Simulation summary

When a Be interstitial defect paired with In at the Ga position in gallium nitride (GaN) (charge +2, Cs symmetry, local vibrational mode: the highest of 5, mainly a stretch of N-Be) is calculated with r²SCAN, the isotope shift of the harmonic wavenumber (¹⁵N in place of ¹⁴N at an N 1.63 Å from the defect's Be) is -7.5 cm-1.